LAK on r2SCAN geometries predicts that an In atom (bonded to 6 O at 2.09 to 2.30 Å) in amorphous In-Ga-Zn oxide (In:Ga:Zn = 2:2:1) (defect-free, quenched sample 3) (remark: such values missed their lab check, which had only other elements; a learned potential made the glass) has a C_Q(¹¹⁵In) of -135 MHz.

LAK on r2SCAN geometries predicts that an In atom (neighbours O at 2.07, 2.09, 2.11, 2.18 and 2.21 Å; nearest metal In at 3.17 Å; 2.94 Å from the defect) at interstitial H (charge +1; as a hydroxyl; nearest metals Zn at 2.2 Å, Ga at 2.5 Å, In at 2.6 Å, In at 2.9 Å and In at 2.9 Å) in a-In–Ga–Zn–O with cation ratio In:Ga:Zn = 3:1:2 (remark: such values missed their lab check, which had only other elements; a learned potential made the glass) has a C_Q(¹¹⁵In) of 268 MHz and an EFG asymmetry parameter η of 0.42.

LAK on r2SCAN geometries gives an In atom (bonded to 5 O at 2.06 to 2.32 Å) in a-InGaZnO4 at a low density of 5.53 g/cm³ (defect-free, quenched sample 1) (remark: such values missed their lab check, which had only other elements; a learned potential made the glass) a C_Q(¹¹⁵In) of -295 MHz.

r2SCAN predicts that an In atom (bonded to 6 O; 2.96 Å from the defect) at interstitial H (charge -1; as a hydroxyl; nearest metals Zn at 2.7 Å, In at 2.7 Å, In at 2.8 Å, Zn at 2.8 Å and In at 3.0 Å) in indium zinc oxide (amorphous, 1 In per 1 Zn) (remark: such values missed their lab check, which had only other elements; a learned potential made the glass; it may ionize in a larger cell; metals trap two of the electrons, and in HSE06 such forms are almost never as stable as charge +1; includes a lasting rearrangement of the glass) has a C_Q(¹¹⁵In) of -261 MHz and an EFG asymmetry parameter η of 0.52.